First-principles data

With r²SCAN+U+rVV10, we obtain for dichromium pentoxide in Pmmn, #59 a vibrational free energy (50 K) of 82 meV/atom, a vibrational free energy (100 K) of 80 meV/atom, a vibrational free energy (200 K) of 72 meV/atom, a vibrational free energy (298 K) of 58 meV/atom, a vibrational free energy (600 K) of -20 meV/atom and a vibrational free energy (1000 K) of -177 meV/atom.
With r²SCAN+U+rVV10, we obtain for MnHfBr6 in P-31c a vibrational free energy (50 K) of 20 meV/atom, a vibrational free energy (100 K) of 13 meV/atom, a vibrational free energy (200 K) of -15 meV/atom, a vibrational free energy (298 K) of -55 meV/atom, a vibrational free energy (600 K) of -221 meV/atom and a vibrational free energy (1000 K) of -502 meV/atom.
Calculations on BaFe2O14P4 in P-1, #2 with r²SCAN+U yield a vibrational free energy (50 K) of 92 meV/atom, a vibrational free energy (100 K) of 91 meV/atom, a vibrational free energy (200 K) of 83 meV/atom, a vibrational free energy (298 K) of 70 meV/atom, a vibrational free energy (600 K) of -4 meV/atom and a vibrational free energy (1000 K) of -152 meV/atom.
Calculations on Ca3MgMnO6 in R-3c, #167 with r²SCAN+U yield a vibrational free energy (50 K) of 65 meV/atom, a vibrational free energy (100 K) of 64 meV/atom, a vibrational free energy (200 K) of 57 meV/atom, a vibrational free energy (298 K) of 42 meV/atom, a vibrational free energy (600 K) of -39 meV/atom and a vibrational free energy (1000 K) of -202 meV/atom.